| crystal | system | method | remark | shortest Ir–Ir bond [angstrom] | longest Ir–Ir bond length [angstrom] | r(Ir_surf–C_ads) [angstrom] |
|---|---|---|---|---|---|---|
| Ir(111) surface with a 1/4 ML (2×2) oxygen overlayer in fcc hollow sites | surface Ir atom (bonded to 9 Ir, and to C of the adsorbate; 1.2 Å below the adsorbate-free surface's top heavy atom) beside intact adsorbed CpH, coverage 0.98 per nm² | r²SCAN+rVV10 | a bond of the surface opens | 2.65 | 2.82 | 2.13 |